- TbZnSn2 (P4/nmm): r²SCAN G-modulus 38 GPa, elastic modulus 96 GPa
- ScMn2Pd9 intermetallic (P4/mmm, No. 123): r²SCAN G-modulus 58 GPa, elastic modulus 156 GPa
- RhAuSn2 (P-3m1): r²SCAN G-modulus 39 GPa, elastic modulus 105 GPa
- TiTa2Nb2 (R-3m): r²SCAN G-modulus 47 GPa, elastic modulus 129 GPa
- thallium telluride (Tl2Te3) (C2/c, No. 15): r²SCAN G-modulus 9 GPa, elastic modulus 23 GPa
- titanium carbide (Ti4C3) (C2/m, No. 12): r²SCAN G-modulus 134 GPa, elastic modulus 328 GPa
- ordered GaSe0.5S0.5 (Pnma, No. 62): r2SCAN+rVV10 G-modulus 20 GPa, elastic modulus 51 GPa
- HgZn3Te4 (Pmn21): r2SCAN+rVV10 G-modulus 21 GPa, elastic modulus 56 GPa
- β-SnWO4: r²SCAN G-modulus 17 GPa, elastic modulus 40 GPa
- β-MoGe2 (I4/mmm): r²SCAN G-modulus 151 GPa, elastic modulus 353 GPa
- Sc2OsPb (P4/mmm): r²SCAN G-modulus 38 GPa, elastic modulus 101 GPa
- sodium zinc tin oxide (Na2ZnSnO4) (Pc, No. 7): r2SCAN+rVV10 G-modulus 22 GPa, elastic modulus 59 GPa
- hafnium aluminum germanide (Hf2AlGe3) (Amm2, No. 38): r²SCAN G-modulus 84 GPa, elastic modulus 203 GPa
- alpha-As2Te3 (C2/m, No. 12): r2SCAN+D4 G-modulus 17 GPa, elastic modulus 41 GPa
- Sc2CoCuSn2 intermetallic (P3m1, No. 156): GGA-PBEsol G-modulus 48 GPa, elastic modulus 125 GPa
- scandium gallium antimonide (Sc10Ga3Sb3) (P-62m, No. 189): GGA-PBEsol G-modulus 56 GPa, elastic modulus 137 GPa
- CdZn2Te3 (Cc): r²SCAN G-modulus 21 GPa, elastic modulus 54 GPa
- Y5SnTe4 (I4/m): r²SCAN G-modulus 33 GPa, elastic modulus 84 GPa
- calcium holmium vanadium oxide (CaHoV2O6) (Pc, No. 7): r2SCAN+U G-modulus 100 GPa, elastic modulus 257 GPa
- Ge7Si25 (P1, No. 1): r²SCAN G-modulus 66 GPa, elastic modulus 160 GPa
- lithium rhodium sulfide (LiRhS2) (R-3m, No. 166): r²SCAN G-modulus 35 GPa, elastic modulus 91 GPa
- KTbTe4 (P4/nbm): GGA-PBEsol G-modulus 18 GPa, elastic modulus 44 GPa
- ordered Hf0.2Ti0.8Te2 (C2/m, No. 12): r2SCAN+rVV10 G-modulus 21 GPa, elastic modulus 50 GPa
- barium palladium platinum antimonide (BaPdPtSb2) (I4/mmm, No. 139): r²SCAN G-modulus 34 GPa, elastic modulus 90 GPa
- Ba2PdCu intermetallic (R3m, No. 160): r2SCAN+rVV10 G-modulus 7 GPa, elastic modulus 18 GPa
- NdMg4Ga2 (Cmmm): r²SCAN G-modulus 35 GPa, elastic modulus 86 GPa
- Hg3Se2S (Cc, No. 9): r2SCAN+rVV10 G-modulus 13 GPa, elastic modulus 35 GPa
- ZnSiAsP (Cc): r²SCAN G-modulus 54 GPa, elastic modulus 134 GPa
- MnAs2S4 (C2/m, No. 12): r2SCAN+rVV10 G-modulus 13 GPa, elastic modulus 33 GPa
- calcium vanadium oxide (Ca2VO3) (P-3m1, No. 164): r²SCAN G-modulus 93 GPa, elastic modulus 228 GPa
- lanthanum zinc oxide (La4Zn2O) (I4/mmm, No. 139): r2SCAN+rVV10 G-modulus 23 GPa, elastic modulus 61 GPa
- La4ThBi5 (I4/m): r2SCAN+rVV10 G-modulus 32 GPa, elastic modulus 82 GPa